[r²SCAN+rVV10] polar orthorhombic (Pca21) HfO2 with Y on 12.5% of the cation sites and Nb on 12.5% of the cation sites, stress-free, one quasi-random Hf24Y4Nb4O64 cell: volumetric mass density = 9.335 g/cm³, effective polar vibrational mode frequency = 296 cm^-1